Task: estimate the GGA-PBEsol result for tetragonal ordered Mn$_{2}$CoSi$_{0.5}$Ge$_{0.5}$ [P$\bar{4}$m2] (remark: doubtful: the cells may be in different spin or electronic states, so their differences needn't come from the stated change).
Answer: energy of mixing from Mn2CoGe and Mn2CoSi in the F-43m structure 1.110 meV/atom